Formula	Symmetry	Case	Functional	Remark	Result
SiC	F-43m	substitutional Ge on the C sublattice at an anti-phase boundary on (110), after a lateral shift from the ideal structure, charge state 0	PBEsol on r2SCAN geometries	not checked against measurements; the reference site may not be converged	E_seg at the site nearest the fault plane, negative for binding -2.076 eV
InN	P63mc	Al on In's site at the I1 stacking fault on (0001), charge 0	r2SCAN	not checked against measurements	E_seg at the site nearest the fault plane, negative for binding 0.021 eV; ΔE_seg (most favorable site near the fault, negative = segregation favored) 0.001 eV; change in fault energy per 1% of sites, estimated for a dilute random solid solution -0.2 mJ/m²
Pt	Fm-3m	Ge on Pt's site at the coherent twin boundary on (111)	RPBE on r2SCAN geometries	not checked against measurements	E_seg at the site nearest the fault plane, negative for binding -0.031 eV
Ir	Fm-3m	V_Ir at the maximum of the generalized stacking fault energy curve for 1/6[11-2] slip on (111)	r2SCAN	not checked against measurements	E_seg at the site nearest the fault plane, negative for binding -0.129 eV